DFT results

optB88-vdW gives Sb replacing Te (Sb_Te) (site 2 of 2) in trigonal Cd3Zn3S4Te2 (space group P3m1, trigonal) (on 1 of 8 sublattice sites) (remark: doubtful: the moment doesn't fit the electron count, so bands are partly filled on this k-mesh) a net spin moment of the cell of 0.556 μB and a largest spin moment on one atom of 0.117 μB. r2SCAN+D3(BJ) predicts that Sn replacing Ga (Sn_Ga) in a sheet of RhGaSe3 (on 1 of 4 sublattice sites) (remark: doubtful) has a net spin moment of the cell of 0.333 μB and a largest spin moment on one atom of 0.070 μB. DFT-LDA predicts that Mg replacing Al (Mg_Al) (site 1 of 2) in monoclinic Ga3Al2N4P (space group Cm, monoclinic) (on 1 of 6 sublattice sites) (remark: doubtful) has a net spin moment of the cell of 0.000 μB and a largest spin moment on one atom of 0.000 μB. MS-PBEl predicts that Sb replacing Se (Sb_Se) in monoclinic NbSeI3 (space group C2/c, monoclinic) (on 1 of 8 sublattice sites) has a net spin moment of the cell of 1 μB and a largest spin moment on one atom of 0.232 μB. AM05 predicts that P replacing O (P_O) (next to 2 Mg) in tetragonal MgAc2O4 (space group I4/mmm, tetragonal) (on 1 of 20 sublattice sites) has a net spin moment of the cell of 1 μB and a largest spin moment on one atom of 0.283 μB. r2SCAN meta-GGA predicts that V substituting for Sr in scheelite-type SrMoO4 (space group I41/a) (1 in 8) has a net spin moment of the cell of 3 μB. AM05 gives a neutral Cd vacancy (site 2 of 3) in Cd3Zn4O7 (space group R3m) (42-atom cell) (remark: doubtful: the moment doesn't fit the electron count, so bands are partly filled on this k-mesh) a net spin moment of the cell of 1.834 μB and a largest spin moment on one atom of 0.454 μB. DFT (PBEsol) gives neutral Br on the Hg site (Br_Hg) in tetragonal silver tetrabromomercurate(II) (Ag2HgBr4) (space group I-42m, tetragonal) (35 atoms/cell) a net spin moment of the cell of 0.928 μB and a largest spin moment on one atom of 0.078 μB. r2SCAN meta-GGA gives a neutral vanadium vacancy (Vac_V) in tetragonal KAg2VO4 (space group I-42m, tetragonal) (32 atoms/cell) (remark: doubtful: the moment doesn't fit the electron count, so bands are partly filled on this k-mesh) a net spin moment of the cell of 4.332 μB and a largest spin moment on one atom of 0.749 μB. r2SCAN meta-GGA predicts that S substituting for Cl (site 3 of 6) in FeCl3 (space group P1) (1 in 24) has a net spin moment of the cell of 1 μB and a largest spin moment on one atom of 3.796 μB. r2SCAN meta-GGA gives Rh replacing Ag (Rh_Ag) in beta-silver aluminum oxide (on 1 of 8 sublattice sites) a net spin moment of the cell of 2.011 μB and a largest spin moment on one atom of 1.552 μB. DFT (PBEsol) gives As replacing S (As_S) (site 1 of 3) in triclinic HfSnS3Se (space group P-1, triclinic) (on 1 of 12 sublattice sites) (remark: doubtful: the moment doesn't fit the electron count, so bands are partly filled on this k-mesh) a net spin moment of the cell of 0.696 μB and a largest spin moment on one atom of 0.349 μB. r2SCAN+rVV10 gives a neutral I vacancy (V_I) in triclinic H6CdI2C2N2O2 (space group P-1, triclinic) (30 atoms/cell) a net spin moment of the cell of 1 μB and a largest spin moment on one atom of 0.283 μB. r2SCAN+rVV10 predicts that Li replacing Cu (Li_Cu) in a sheet of copper metagermanate (CuGeO3) (on 1 of 6 sublattice sites) has a net spin moment of the cell of 4 μB and a largest spin moment on one atom of 0.686 μB. DFT (PBEsol) predicts that vanadium replacing Sn in rhombohedral PdSnF6 (space group R-3, rhombohedral) (on 1 of 4 sublattice sites) (remark: doubtful: the cells may be in different spin or electronic states, so their differences needn't come from the stated change) has a net spin moment of the cell of 3 μB. AK13 gives S substituting for O (site 1 of 3) in Cd2Mn3O8 (space group C2/m) (1 in 16) (remark: not the ground state) a net spin moment of the cell of 18 μB and a largest spin moment on one atom of 3.058 μB. r2SCAN+D4 predicts that a neutral N vacancy (site 2 of 2) in Al4N3P (space group Cmc21) (48-atom cell) has a net spin moment of the cell of 1 μB and a largest spin moment on one atom of 0.054 μB. PBEsol+D3(BJ) predicts that a neutral Cs vacancy (V_Cs) in rhombohedral Cs2Cu3SnF12 (space group R-3m, rhombohedral) (36 atoms/cell) (remark: not the ground state; doubtful: the moment doesn't fit the electron count, so bands are partly filled on this k-mesh) has a net spin moment of the cell of 3.921 μB and a largest spin moment on one atom of 0.486 μB. TASK predicts that neutral interstitial Au (Au_i) in orthorhombic Fr4AuCl3 (space group Cmmm, orthorhombic) (32 atoms/cell) has a net spin moment of the cell of 1 μB and a largest spin moment on one atom of 0.156 μB. r2SCAN+rVV10 predicts that Sr substituting for Na in Cs2NaCoF6 (space group R-3m) (1 in 4) has a net spin moment of the cell of 15 μB and a largest spin moment on one atom of 3.188 μB. DFT (PBEsol) gives neutral P on the Ga site (P_Ga) (site 6 of 8) in trigonal Ga4PAs3 (space group P3m1, trigonal) (48 atoms/cell) (remark: doubtful) a net spin moment of the cell of 0.114 μB and a largest spin moment on one atom of 0.019 μB. BEEF-vdW gives Mn replacing Ge (Mn_Ge) in A15 Cr3Ge (on 1 of 8 sublattice sites) (remark: doubtful) a net spin moment of the cell of 2.441 μB. TASK gives a neutral Ba vacancy (23-fold site) in Ba3MnGe2O8 (space group P-3m1) (28-atom cell) a net spin moment of the cell of 8 μB and a largest spin moment on one atom of 4.206 μB. r2SCAN0 gives Si replacing Ga (Si_Ga) (site 5 of 6) in trigonal Ga6TeSe2S3 (space group P3m1, trigonal) (with 5.56% silicon) (remark: doubtful) a net spin moment of the cell of 0.500 μB and a largest spin moment on one atom of 0.039 μB.